DFT results

hydroxylated α-cristobalite SiO₂(101) (single silanols, 4.9 OH/nm²), W atom (in Cl3HSW; bonded to 3 Cl and S, and to O of the surface) of the adsorbed product of the step O-WCl4* + H2S → O-WCl3(SH)* + HCl (earlier: WCl5 binds at O-H and loses Cl as HCl), coverage 0.61 per nm² by r²SCAN+rVV10 (remark: the product may have lower forms) -> d_min(W–Cl) 2.26 Å, length of the longest tungsten–chlorine bond 2.39 Å, W–S bond length 2.28 Å, W(adsorbate)-O(surface) bond distance 1.81 Å, z coordinate relative to the highest non-hydrogen atom of the slab without adsorbate 1.4 Å
bare NiSi(010), in the setting Pnma, whose b is the shortest axis, W atom (in Cl4W; bonded to 4 Cl, and to Si and Ni of the surface) of reacted WCl5 (split into Cl4W (on Ni and Si) and Cl (on Si)), coverage 0.89 per nm² by r²SCAN+rVV10 (remark: the thin slab distorts; the surface is metastable, as it has a lower form; other products may be lower) -> d_min(W–Cl) 2.27 Å, length of the longest tungsten–chlorine bond 2.61 Å, W(adsorbate)-Si(surface) bond distance 2.40 Å, W(adsorbate)-Ni(surface) bond distance 2.83 Å, z coordinate relative to the highest non-hydrogen atom of the slab without adsorbate 2.4 Å